DFT results

* gaseous Rh(C5Me5)(C2H4)⁻, doublet, anion of: (ethylene)(pentamethylcyclopentadienyl)rhodium: ωB97X-D3(BJ) shortest central atom–ligand distance d(Rh–C) 2.071 angstrom, longest center-to-ligand Rh–C distance 2.294 angstrom, C2H4-Rh-C5Me5 angle 162 degrees
* Si(100)-(2×1):H with one H per dimer atom, reaction Si-H* + HfCl4 → Si-HfCl3* + HCl, 1.18 nm² supercell, gas pressure 10 Pa: transition-state theory on HSE06-D3(BJ)//r2SCAN+rVV10 (remark: r2SCAN+rVV10 missed its lab check on sticking probabilities; with estimated vibrations) log10(net TOF / s⁻¹) at 150 °C, without competing reactions -12.3, log10(net TOF / s⁻¹) at 250 °C, without competing reactions -10.0, log10(net TOF / s⁻¹) at 350 °C, without competing reactions -8.5, log10(net TOF / s⁻¹) at 450 °C, without competing reactions -7.3